crystal	space group	system	theory	result
AlVO4	Cmcm	(110) surface, 9.1 Å film	r²SCAN	⟨d_NN⟩ 1.706 Å; slab thickness d between the centres of the outermost atoms 6.592 Å; closest atom–atom distance 1.653 Å
SrCuZn3 (100)	Cmcm	12.0 Å thick film	r²SCAN	⟨d_NN⟩ 2.621 Å; slab thickness d between the centres of the outermost atoms 11.93 Å; closest atom–atom distance 2.413 Å
ScB4 (100)	P4/mbm	6.9 Å thick film	r²SCAN	⟨d_NN⟩ 1.804 Å; slab thickness d between the centres of the outermost atoms 5.976 Å; closest atom–atom distance 1.578 Å
TiGeTe6	C2/m	2D form, number of layers: 1	r2SCAN+D3(BJ)	⟨d_NN⟩ 2.782 Å; vertical height h between the lowest and highest atoms 4.582 Å; cell parameter a 3.917 Å; unit cell dimension b 17.65 Å
SrAuP	-	(100)-oriented film, thickness t ≈ 8 Å (ordered-cell indices), Cu substitution at the outermost Au sites	GGA-PBEsol	⟨d_NN⟩ 2.586 Å; vertical height h between the lowest and highest atoms 6.517 Å; nearest-neighbour separation between a substitutional atom and the host film 2.302 Å
KAg2VO4 (100)	I-42m	11.6 Å thick film	HSE06	⟨d_NN⟩ 1.989 Å; slab thickness d between the centres of the outermost atoms 10.52 Å; closest atom–atom distance 1.686 Å
Mo2P3As (010)	Cm	7.9 Å thick film	r²SCAN	⟨d_NN⟩ 2.307 Å; slab thickness d between the centres of the outermost atoms 6.510 Å; closest atom–atom distance 2.188 Å
Ga4N2PAs	Cm	(010) surface, 7.1 Å film	r²SCAN	⟨d_NN⟩ 2.012 Å; slab thickness d between the centres of the outermost atoms 6.641 Å; closest atom–atom distance 1.854 Å